crystal & space group & system & method & remark & result \\
\hline
trigonal SrY$_{2}$S$_{3}$ & P$\bar{3}$m1, #164 & ordering with P3m1 symmetry, 33% of pairs unlike & r²SCAN+rVV10 & doubtful: a label or description may not fit the structure that was computed & DOS within ~0.4 eV of E$_{F}$ 0.344 states/eV per atom \\
hexagonal PdIr$_{3}$Ge$_{2}$ & P$\bar{6}$m2, #187 & - & PBEsol+DMFT & - & theoretical bandgap 0.00 eV \\